{"compound": "ordered Al1.5Ga0.5O3", "space_group": "R3, no. 146", "system": "under biaxial strain of +2% in the (0001) plane", "method": "MS2", "effective mass of electrons [mₑ]": 0.35}